First-principles data

| Crystal | Space group | System | Theory | Result |
|---|---|---|---|---|
| LaHI<sub>2</sub> | No. 160 | - | rVV10 | lowest zone-center optical phonon frequency (negative if imaginary) 69.49 cm-1 |
| Hf<sub>4</sub>AgCu | No. 123 | - | HSE06 | lowest zone-center optical phonon frequency (negative if imaginary) 54.26 cm-1 |
| Ga<sub>3</sub>Al<sub>2</sub>P<sub>3</sub>Sb<sub>2</sub> | No. 44 | -2% isotropic strain within the (001) plane | r2SCAN | lowest zone-center optical phonon frequency (negative if imaginary) 51.44 cm-1 |
| ordered AlAs<sub>0.4</sub>Sb<sub>0.6</sub> | No. 119 | -2% isotropic strain within the (001) plane | r2SCAN | lowest zone-center optical phonon frequency (negative if imaginary) 58.15 cm-1; Tr(κ<sub>L</sub>)/3 at 300 K 37.88 W/mK; lattice thermal conductivity perpendicular to the c axis at 300 K 43.26 W/mK; orientation-averaged phonon thermal conductivity at 300 K for isotopically pure material 38.70 W/mK |